First-principles data

Within DFT-r2SCAN, Bi2Sr3BaO (Immm) (remark: doubtful: the cell and its end members may not have kept one structure) is found to have an energy of mixing from Ba4Bi2O and Sr4Bi2O in the I4/mmm structure of 56.60 meV/atom.